compound; case; method; remark; lg θ_eq for molecular adsorption at 250 °C, with no reactions considered
a-SiO2 (4.1 OH/nm²); "bis(ethylcyclopentadienyl)ruthenium adsorbed on a full inhibitor layer of benzotriazole (bound by benzotriazole + OH* → C6H4N3* + H2O; 2.1 per nm²), lateral cell area 1.45 nm², under 10 Pa of gas"; transition-state theory on HSE06-D3(BJ)//r²SCAN+rVV10; "not checked against measurements; one patch of a glass that a learned potential made; the slab has a lower form; with estimated vibrations"; -4.5